PBEsol gives Bi [Pmma] (started as P2/m) (remark: doubtful) a density of states within about 0.2 eV of the Fermi level of 0.531 states/eV per atom.